Computed values

At the hybrid DFT (HSE06) level, a vacant Ga site (Va$_\text{Ga}$) in GaP (gallium monophosphide) (in its lowest form at each charge) (remark: not checked against measurements) shows a lowest diagonal component of the elastic dipole tensor in its principal axes, for charge state -1 and a Fermi level at the valence band edge (positive if it swells the crystal) of -6.2 eV, a middle of the three eigenvalues of the elastic dipole P, charge state q = -1, Fermi level pinned at the VBM, P > 0 for expansion of -6.1 eV and a highest principal component of the elastic dipole tensor, P$_{max}$ (charge state -1, Fermi level at the valence band maximum, positive for expansion of the host) of -1.1 eV. According to hybrid DFT (HSE06), V_O near the a-Al$_{2}$O$_{3}$/a-In$_{3}$GaZn$_{2}$O$_{8}$ interface (2.8 Å into the amorphous In3GaZn2O8 from interface 2, at a site bonded to 1 Ga + 1 In + 1 Zn, Fermi level at the VBM of amorphous In3GaZn2O8, against O2 molecules) (remark: one site in one model; includes a wider rearrangement of the stack; not checked against measurements) has a formation energy for a defect charge of 0 of 3.29 eV. At the DFT (r2SCAN) level, an O vacancy in amorphous InGaZnO4 of low density (5.53 g/cm³) (remark: a learned potential made the glass; not checked against measurements) shows a standard deviation among sites of the lowest single-hop migration barrier of the vacancy, charge state +2 of 0.32 eV. According to r2SCAN-D4//ωB97X-D3(BJ), the dissociative attachment process e + ZrCl$_{2}$I → I⁻ + ZrCl$_{2}$ in the gas phase (remark: not checked against measurements) has a reaction threshold energy from thermochemistry at 0 K of 0.80 eV. According to DD-r2SCAN, a substitutional La impurity at the Hf site next to an interstitial H atom (La$_\text{Hf}$–H$_\text{i}$) in monoclinic hafnium dioxide (P2$_{1}$/c) (net spin 1 μB at charge -1 and 0 μB at charge -2, in a metastable form at charge -1) (remark: one charge is never the lowest (negative U); the host also self-traps holes; such values missed their lab check) has a vertical PL energy, valence band hole captured by the defect at q = -2 of 1.33 eV and a vertical optical transition energy for hole ionization at q = -1 of 5.12 eV. According to LAK + Boltzmann transport with a constant mean free path, BaSn5 (P6/mmm) (r2SCAN structure) (remark: the same calculation in r2SCAN missed its lab check; so anisotropic that a polycrystal's value can lie far from the mean) has an initial slope dρ_H/dB of the ordinary Hall resistivity for B ∥ a at 295 K (negative if electron-like) of 1.15 ×10⁻¹⁰ m³/C, a R$_{H}$ (ordinary, B → 0, B ∥ c, T = 295 K, negative if electron-like) of -0.264 ×10⁻¹⁰ m³/C and an orientationally averaged weak-field ordinary Hall coefficient at 295 K of 0.676 ×10⁻¹⁰ m³/C. At the HSE06-D3(BJ)//r2SCAN+rVV10 level, tricarbonyl(trimethylenemethane)ruthenium adsorbed on a full inhibitor layer of aniline (bound by aniline + OH* → C6H6N* + H2O; 3.9 per nm²), less one molecule per cell, on amorphous Ta$_{2}$O$_{5}$ with 4.7 OH per 100 Å² of surface (1.27 nm² cell) (remark: not checked against measurements; one patch of a glass that a learned potential made; the slab has a lower form) shows a molecular E$_{ads}$, negative for exothermic adsorption of -0.65 eV. According to ωB97M-V/SMD//B3LYP-D4, the aqueous cleavage of the Si-H bond of Si(OH)F2-H by F⁻ (3 further explicit waters, etchant at 1 mol/L, associative path) (remark: this method missed its lab check) has an E$_{elec}$(RC) rel. to isolated reactants of -49.9 kJ/mol, an electronic energy change on forming the intermediate adduct from the isolated reactants of -84.8 kJ/mol, an electronic energy of the second transition state relative to the separated reactants (Si-O forms, Si-H breaks and 3 H transfers) of 14.0 kJ/mol and an electronic energy change from the isolated reactants to the product complex of -150.0 kJ/mol. At the r2SCAN+rVV10 level, the hydroxylated (0001) face of hexagonal-phase La$_{2}$O$_{3}$ in a rearranged configuration with OH, after exchanging 7.5 OH per square nanometer for fluorine (1.20 nm² cell) shows a change in vacuum level on surface modification, aligned to the potential in the slab interior of 1.07 eV. According to DFT (r2SCAN), a substitutional F impurity at the O site (F$_\text{O}$) in low quartz (silicon(IV) oxide) (net spin 1 μB at charge 0 and 0 μB at charge -1, in a metastable form at charge 0) (remark: one charge is never the lowest (negative U); it has rearranged away from the named sites; one vibration describes it poorly; such barriers missed their lab check, and real ones can be far lower) has a classical e⁻ capture barrier (CCD curve crossing, q$_{initial}$ = 0) of 0.01 eV, an activation barrier for capture of an electron at charge 0, Marcus model of 0.00 eV, a ΔE$_{b}$ for hole capture, q = -1 (classical, from potential energy curves along the configuration coordinate) of 0.50 eV and a Marcus barrier for hole capture in charge state -1 of 0.10 eV. According to transition-state theory on ωB97M-V//r2SCAN+rVV10 with a CCSD(T) cluster correction, the reaction H2(g) + Cl* → H* + HCl(g) (exchange with a surface group; the two bonds swap partners) at a surface Si atom on Cl-covered Si(001)-2×1, strained by −1.5% in its plane (2.29 nm² cell) (remark: not checked against measurements) has a log10 of the number of barrier crossings per second per free site from the gas at 1 Torr, 400 °C of -12.4, a log10 of the number of barrier crossings per second per free site from the gas at 1 Torr, 600 °C of -8.6, a log10 of the number of barrier crossings per second per free site from the gas at 1 Torr, 800 °C of -6.2 and a log10 of the number of barrier crossings per second per free site from the gas at 1 Torr, 1000 °C of -4.5. According to DFT (r2SCAN), Ta diffusion along the Σ9 (221)[1-10] symmetric tilt grain boundary in fcc Cu (remark: this method missed its lab check) has a segregation energy from the Cu lattice interior, most stable bulk site as reference (negative = stable segregation) of -0.31 eV. At the transition-state theory on r2SCAN+rVV10 level, the reaction MoCl5 → MoCl4* + Cl* at a full inhibitor layer of (dimethylamino)trimethylsilane (bound by SiMe3(NMe2) + H* → SiC3H9* + C2H7N; 3.0 per nm²), less one molecule per cell, on m-ZrO$_{2}$($\bar{1}$11) hydroxylated with 4.5 bridging OH nm⁻² (1.33 nm² cell, gas at 10 Pa) (remark: not checked against measurements; with estimated vibrations) shows a log10 A (s⁻¹), reaction from the adsorbed state, 400 °C of 13.6 and a log10 of the surface reaction rate constant relative to the adsorbed state, k in s⁻¹, T = 400 °C of 9.5. At the DFT (LDA) level, anatase-phase TiO$_{2}$ with 1 In substituted for Ti and 1 Li inserted interstitially in a cell of 8 formula units (lowest arrangement found, stress-free, space group Cm, the ideal anatase cell's axes a ≤ b, single domain at 0 K and fixed strain) (remark: the same calculation in r2SCAN+rVV10 missed its lab check; functionals disagree over twofold along one direction) shows a lowest principal value of the static dielectric constant κ of 23.9, an intermediate principal value of the static permittivity tensor of 66.2 and an ε$_{static}$ (largest eigenvalue) of 91.5. According to PBE0-D3(BJ) on r2SCAN+rVV10 geometries, one Xe atom in fluorosilicate glass (SiOF) with 7% F (modelled as Si36F8O68) (at one cell's bottleneck, in a ring of 11 Si and 11 O atoms, centred 2.09 Å from the nearest atom of the undisturbed glass, closest contact Xe to O 2.99 Å) (remark: not checked against measurements; the glass is a bond-switching model) has a bottleneck energy of the easiest permeation path through the glass, relative to the permeant in vacuum of 1.47 eV and an E$_{a}$ for diffusion (highest transition state on the easiest route through the glass vs. the most stable site) of 1.69 eV. At the harmonic transition-state theory on optB88-vdW//rev-vdW-DF2 level, hydrogen abstraction from H$_{2}$O* by acac*, yielding OH* and Hacac*, on Co(0001) (Hacac: acetylacetone (enol), acac: acetylacetonate) (remark: the same calculation in rev-vdW-DF2 missed its lab check on barriers) shows a log10(k$_{f}$/s⁻¹) at 200 °C, per site at unit coverages of 9.8, a log10(k$_{f}$/s⁻¹) at 300 °C, per site at unit coverages of 10.1, a log10(k$_{f}$/s⁻¹) at 400 °C, per site at unit coverages of 10.3 and a log10 of the backward rate constant in site⁻¹ s⁻¹ at 300 °C and unit coverages of 11.5.